Computed values

Crystal, Space group, Functional, Remark, Formation energy [eV/atom]
SrMg2Au4Al, R-3m, HSE06, doubtful: it includes the strain energy of another functional's geometry, -0.6
Sr2CdO3, Immm, HSE06, -, -2.2
Ca2Ag, I4/mmm, OFR2, doubtful: it includes the strain energy of another functional's geometry, -0.2
RbCl2F, P4/mmm, r2SCAN, -, -1.5
Cs2AgCuO4, Amm2, r2SCAN, -, -0.9
Ta4Nb2Al7, R3m, r2SCAN, -, -0.3
BaSrTaNbO6, F-43m, HSE06, doubtful: it includes the strain energy of another functional's geometry, -2.9
Sr3PtGa3Ge2, P-62m, MACE-MPA-0 (machine-learned potential), -, -0.6
Sc2Hf3ZrAl6, Imm2, r2SCAN, -, -0.4
Ca2Pd6Ga, C2/m, LDA, doubtful: it includes the strain energy of another functional's geometry, -0.6
HfPd2Cu, I4/mmm, PBEsol, -, -0.7
SrMgSi4, P6/mmm, PBEsol, -, -0.2